formula & symmetry & theory & result \\
\hline
Fe$_{8}$N & I4/mmm, no. 139 & DFT (PBEsol) & spin-resolved plasma frequency (majority channel) 2.7 eV; N(E$_{F}$) for majority spin 0.29 per eV per atom; EPC constant λ (majority spin) 0.30; spin-resolved λ$_{tr}$ for the majority channel 0.29; Drude plasma energy ħω_p in the minority-spin channel 2.3 eV; minority-spin electronic density of states N_↓(E$_{F}$) 0.36 per eV per atom \\
SrAl4 & I4/mmm & r2SCAN meta-GGA & plasma frequency ω$_{p}$ 4.4 eV; root mean square electron velocity on the Fermi surface 0.83 ×10⁶ m/s; Allen–Dynes logarithmically averaged phonon energy 15 meV; α²F(ω)/ω-weighted RMS phonon energy 22 meV; λ⟨(ħω)²⟩ 170 meV²; phonon energy at which the cumulative electron-phonon coupling λ(ω) reaches half its total 15 meV \\
Y$_{3}$Cu$_{4}$Ge$_{4}$ & Immm, no. 71 & r2SCAN meta-GGA & plasma frequency ω$_{p}$ 3.2 eV; root mean square electron velocity on the Fermi surface 0.61 ×10⁶ m/s; DOS at E$_{F}$ summed over both spin channels 0.19 per eV per atom; Eliashberg coupling constant λ 0.18; λ$_{tr}$ 0.18; median phonon energy weighted by α_tr²F(ω)/ω 17 meV \\
Mo$_{2}$AlC & R3m, no. 160 & r2SCAN meta-GGA & a-axis plasma energy 5.8 eV; plasma frequency ω$_{p}$ along c 3.3 eV \\
Rh6Sn5B2 & P-62m & r2SCAN meta-GGA & plasma frequency ω$_{p}$ 3.5 eV; root mean square electron velocity on the Fermi surface 0.54 ×10⁶ m/s; DOS at E$_{F}$ summed over both spin channels 0.25 per eV per atom; Eliashberg coupling constant λ 0.20; λ$_{tr}$ 0.21; median phonon energy weighted by α_tr²F(ω)/ω 16 meV \\
Ba$_{5}$Al$_{5}$Pb & P-6m2, no. 187 & PBEsol + spin-orbit coupling & plasma frequency ω$_{p}$ 2.2 eV; root mean square electron velocity on the Fermi surface 0.37 ×10⁶ m/s; DOS at E$_{F}$ summed over both spin channels 0.41 per eV per atom; Eliashberg coupling constant λ 0.40; λ$_{tr}$ 0.41; median phonon energy weighted by α_tr²F(ω)/ω 9.9 meV \\
FeB-type TiSi & Pnma & r2SCAN meta-GGA & plasma frequency ω$_{p}$ 2.5 eV; root mean square electron velocity on the Fermi surface 0.38 ×10⁶ m/s; Allen–Dynes logarithmically averaged phonon energy 30 meV; α²F(ω)/ω-weighted RMS phonon energy 34 meV; λ⟨(ħω)²⟩ 140 meV²; phonon energy at which the cumulative electron-phonon coupling λ(ω) reaches half its total 29 meV \\
Nb$_{2}$CAs MAX phase & - & r2SCAN meta-GGA & plasma frequency ω$_{p}$ 5.1 eV; root mean square electron velocity on the Fermi surface 0.66 ×10⁶ m/s; DOS at E$_{F}$ summed over both spin channels 0.33 per eV per atom; Eliashberg coupling constant λ 0.44; λ$_{tr}$ 0.46; median phonon energy weighted by α_tr²F(ω)/ω 24 meV \\
ScPdPt$_{2}$ & P4/mmm, no. 123 & r2SCAN meta-GGA & plasma frequency ω$_{p}$ 4.8 eV; root mean square electron velocity on the Fermi surface 0.43 ×10⁶ m/s; Allen–Dynes logarithmically averaged phonon energy 13 meV; α²F(ω)/ω-weighted RMS phonon energy 15 meV; λ⟨(ħω)²⟩ 72 meV²; phonon energy at which the cumulative electron-phonon coupling λ(ω) reaches half its total 13 meV \\
TbPtIn & P-62m & r2SCAN meta-GGA & plasma frequency ω$_{p}$ 3.8 eV; root mean square electron velocity on the Fermi surface 0.37 ×10⁶ m/s; Allen–Dynes logarithmically averaged phonon energy 10 meV; α²F(ω)/ω-weighted RMS phonon energy 12 meV; λ⟨(ħω)²⟩ 100 meV²; phonon energy at which the cumulative electron-phonon coupling λ(ω) reaches half its total 11 meV \\
L12 LaTl3 & Pm-3m & PBEsol + spin-orbit coupling & plasma frequency ω$_{p}$ 4.6 eV; root mean square electron velocity on the Fermi surface 0.55 ×10⁶ m/s; DOS at E$_{F}$ summed over both spin channels 0.75 per eV per atom; Eliashberg coupling constant λ 0.67; λ$_{tr}$ 0.71; median phonon energy weighted by α_tr²F(ω)/ω 6.9 meV \\
Sc$_{2}$AsTe & P6$_{3}$/mmc, no. 194 & r2SCAN meta-GGA & plasma frequency ω$_{p}$ 3.3 eV; root mean square electron velocity on the Fermi surface 0.42 ×10⁶ m/s; DOS at E$_{F}$ summed over both spin channels 0.53 per eV per atom; Eliashberg coupling constant λ 0.21; λ$_{tr}$ 0.25; median phonon energy weighted by α_tr²F(ω)/ω 24 meV \\
ZrCuGeAs & P4/nmm, no. 129 & r2SCAN meta-GGA & plasma frequency ω$_{p}$ 3.1 eV; root mean square electron velocity on the Fermi surface 0.70 ×10⁶ m/s; DOS at E$_{F}$ summed over both spin channels 0.12 per eV per atom; Eliashberg coupling constant λ 0.15; λ$_{tr}$ 0.15; median phonon energy weighted by α_tr²F(ω)/ω 24 meV \\
fluorite-type PtGa$_{2}$ & Fm-3m, no. 225 & PBEsol + spin-orbit coupling & plasma frequency ω$_{p}$ 7.9 eV; root mean square electron velocity on the Fermi surface 1.04 ×10⁶ m/s; Allen–Dynes logarithmically averaged phonon energy 8.9 meV; α²F(ω)/ω-weighted RMS phonon energy 13 meV; λ⟨(ħω)²⟩ 110 meV²; phonon energy at which the cumulative electron-phonon coupling λ(ω) reaches half its total 7.2 meV \\
Y2CuAuAl6 & P4mm & PBEsol + spin-orbit coupling & a-axis plasma energy 4.4 eV; plasma frequency ω$_{p}$ along c 3.0 eV \\
V2CP MAX phase & P63/mmc & r2SCAN meta-GGA & plasma frequency ω$_{p}$ 4.2 eV; root mean square electron velocity on the Fermi surface 0.43 ×10⁶ m/s; DOS at E$_{F}$ summed over both spin channels 0.40 per eV per atom; Eliashberg coupling constant λ 0.35; λ$_{tr}$ 0.36; median phonon energy weighted by α_tr²F(ω)/ω 34 meV \\